Computed values

[r2SCAN] BaLaCuO2(BO3) [P4bm]: formation energy = -2.73 eV/atom